First-principles data

Compound; Symmetry; Case; Theory; Remark; Surface energy [J/m²]
Cl12K2Pt3Ti(011); P-1; -; r2SCAN; -; 0.06
Cd2FP(211); I4_1/amd; -; r²SCAN+rVV10; perhaps lowered by a distortion; 0.68
Mn6PbSn(21-30); P-6m2; -; r2SCAN; -; 0.94
LaCuO3; Pm-3m; (210) surface; r2SCAN; -; 1.43
B2S3(010); Cc; -; r2SCAN; -; 0.07
Cu4MgZr(311); F-43m; -; r2SCAN; -; 1.71
As2Nb(40-1); C2/m; -; r2SCAN; -; 1.36
AlMn3(001); I4/mmm; -; r2SCAN; -; 1.91
Ca2CuN2Ni(113); P4_2/mnm; -; r2SCAN; -; 1.36
CdFr2MgNd2Po6(001); P2_1/m; -; r²SCAN+rVV10; may be polar; 0.39
V2O5; Pnma; (001) surface; r2SCAN; -; 0.09
MnNiZr(001); Amm2; -; r2SCAN; -; 2.09